Calculated properties

crystal	space group	case	functional	remark	result	expt.
tetragonal hafnium silicate (HfSiO4)	I4_1/amd, No. 141	Hf vacancy	HSE06	the host may rearrange around v_Hf(+2); the host may rearrange around v_Hf(+1)	ε(2+/+) − E_v 0.71 eV; E_c − ε(2+/+) 6.53 eV	-
scheelite-type SrZnF4	-	(112) slab, F termination above 2 F, from the bulk band edges	HSE06	-	ionization potential (IP) 10.20 eV	-
stannite copper manganese tin selenide	I-42m, No. 121	(103) slab, a half layer of Cu termination above Se and Mn	r2SCAN	-	work function 5.41 eV	-
4H-silicon carbide	P6_3mc, No. 186	pair made of B on the C site and a Si antisite on the C site	HSE06	at or just beyond a band edge in HSE06	ε(2+/+) − E_v -0.06 eV; E_c − ε(2+/+) 3.20 eV	-
orthorhombic Y4Mo4O11 (yttrium molybdenum oxide)	Pbam, No. 55	(010) slab, Y termination above Y and 4 O	r2SCAN+U	-	surface energy σ 1.53 J/m²	-
CsSrF3	Pm-3m	(210) surface, ending in half a plane of CsF over SrF2	r2SCAN	-	surface energy σ 0.51 J/m²	-
cubic Y3Cu3Sb4 (yttrium copper antimonide)	I-43d, No. 220	(100) slab, a half layer of YCu termination above 2 Sb, from the bulk band edges	r2SCAN	-	ionization potential (IP) 4.24 eV	-
orthorhombic MnPd2 intermetallic	Pnma, No. 62	(001) slab, Pd termination above Mn	r2SCAN	-	surface energy σ 1.75 J/m²	-
triclinic calcium manganese pyrophosphate (CaMnP2O7)	P-1, No. 2	(100) slab, O termination above O	r2SCAN+U	-	surface energy σ 0.60 J/m²	-
trigonal BaBiNbO6 (barium bismuth niobium oxide)	P-31c, No. 163	neutral Bi vacancy, under bismuth-rich conditions	r2SCAN	-	energy of formation 6.31 eV	-
diamond cubic Si	Fd-3m	Bi on Si's site next to Te on Si's site	HSE06	-	metastable ε(3+/2+) − E_v 0.16 eV; metastable E_c − ε(3+/2+) 0.98 eV; metastable ε(2+/+) − E_v 0.05 eV; metastable E_c − ε(2+/+) 1.09 eV	-
hexagonal chromium gallium carbide (Cr2GaC)	P6_3/mmc, No. 194	(0001) slab, Ga termination above Cr	r2SCAN	-	work function 4.88 eV	-
4H-ZnS	P63mc	(11-20) surface, ending in ZnS over ZnS, from the bulk band edges	HSE06	-	ionization potential (IP) 6.77 eV	ZnS (phase not stated): ionisation energy = 7.5 eV
tetragonal SrAu2O4 (strontium gold oxide)	I4_1/a, No. 88	Li on the Sr site	HSE06	further charges may be stable	ε(0/−) − E_v 0.66 eV; E_c − ε(0/−) 2.60 eV	-
L21 Rh2CuSn	-	dilute Pt solute	r2SCAN	it replaces Rh; with a chemical potential of -0.49 eV for the replaced atom	heat of solution with respect to the pure elemental solute -0.59 eV	-
K2NiF4-type SrLaCoO4	I4mm, No. 107	(110) slab, a half layer of O termination above SrLaCoO2	r2SCAN+U	-	occupied surface-state energy referenced to the valence band top 0.48 eV; isotropic part of the surface stress tensor (positive for tension) 0.5 N/m	-
orthorhombic TaPd2 intermetallic	Immm, No. 71	(011) slab, Pd termination above Ta	r2SCAN	-	isotropic part of the surface stress tensor (positive for tension) 3.6 N/m	-
pyrochlore bismuth platinate	-	(111) slab, 3 O termination above O, from the bulk band edges	r2SCAN	-	ionization potential (IP) 5.88 eV	-
hexagonal CuIn intermetallic	P6/mmm, No. 191	(0001) slab, 2 In termination above Cu3In	r2SCAN	-	work function 4.34 eV	-
tetragonal SrNi2Ge2 (strontium nickel germanide)	I4/mmm, No. 139	(101) slab, Ge termination above Ni	r2SCAN	-	isotropic part of the surface stress tensor (positive for tension) 1.2 N/m	-
tetragonal Ti2FePtSb2 (titanium iron platinum antimonide)	I-42d, No. 122	Sb vacancy	r2SCAN with HSE06 band edges	-	ε(0/−) − E_v 0.69 eV; E_c − ε(0/−) 0.91 eV; ε(−/2−) − E_v 0.79 eV; E_c − ε(−/2−) 0.80 eV; ε(2−/3−) − E_v 1.03 eV; E_c − ε(2−/3−) 0.56 eV	-
tetragonal Ag6SiO4(SeO4)	I4_1/amd, No. 141	Ag self-interstitial, Δμ from equilibrium with the host's decomposition products	r2SCAN with HSE06 band edges	-	ΔH_f (E_F = E_VBM + E_g/2) 1.29 eV	-
monoclinic YCrO4F	C2/m, No. 12	(110) slab, a half layer of O termination above a half layer of O and Cr, from the bulk band edges	HSE06	-	electron affinity 5.59 eV	-
hexagonal La2O3	P-3m1	N on O's site next to Zr on La's site	PBE0	-	ε(3+/0) − E_v 2.45 eV; ε(0/2−) − E_v 5.32 eV	-